DFT results

| crystal | symmetry | system | theory | result |
|---|---|---|---|---|
| GaAlO<sub>3</sub> | R-3 | temperature: 300 | HSE06 | HSE06 κ<sub>ph</sub>(300 K) along the crystallographic c axis from the Peierls–Boltzmann equation 17.14 W/mK |
| magnesium tetraphosphide | C2/c | - | r2SCAN+rVV10 | magnetic moment 0.0 μ_B/atom |
| LiInGaAsTe2 | Imm2 | - | r2SCAN+rVV10 | magnetic moment 0.0 μ_B/atom |
| Sc2SeS | P63/mmc | - | r2SCAN | cell volume per atom 19 Å³/atom |
| As<sub>5</sub>Te<sub>4</sub> | P-3m1 | start: r²SCAN | G0W0@r2SCAN | excited-electron lifetime at 2 eV from one-shot GW 9.0 fs; G0W0 electron inelastic scattering length at 2 eV 8.4 nm; G0W0 hole lifetime at 2 eV 11.3 fs; inelastic mean free path (IMFP) of 2 eV holes from G₀W₀ 9.7 nm; G0W0 electron inelastic scattering length at 5 eV 1.5 nm |
| NiMn3N4 | Pm-3m | - | r2SCAN | calculated energy band gap 0.0 eV |
| ZnInON | Pca2<sub>1</sub> | - | r2SCAN | shear modulus μ 47 GPa; E-modulus 127 GPa |
| Rb<sub>3</sub>C<sub>6</sub>F<sub>2</sub> | R-3m | - | r2SCAN | lowest plasma energy ħω_p over all polarisations 1.07 eV; second-largest principal plasma energy ħω_p as a fraction of the largest 1; flat-surface solar absorptance 53 %; visible light transmission (VLT) at 10 nm film thickness 95 %; plasmonic FOM (−Re ε/Im ε) at 633 nm 1.22; reflectance R at λ = 633 nm 56 % |
| gallium antimonate | I4<sub>1</sub>md | - | r2SCAN, Reuss's bound at 300 K | bulk modulus in the Reuss approximation at room temperature from the r2SCAN meta-GGA 201.9 GPa |
| NaAgCu<sub>2</sub>O<sub>4</sub> | P-1 | - | Boltzmann equation in r2SCAN+U | off-diagonal share of the phonon thermal conductivity at room temperature in an r2SCAN+U BTE calculation 1.98 % |
| Y<sub>2</sub>SnTe<sub>7</sub> | I4/mmm | - | optB86b-vdW | magnetic moment 0.0 μ_B/atom |
| Cs3In2BiAs2 | Cmce | - | r2SCAN+rVV10 | density ρ 5.33 g/cm³; energy relative to competing phases 25 meV/atom; cohesive energy per atom 2.59 eV per atom |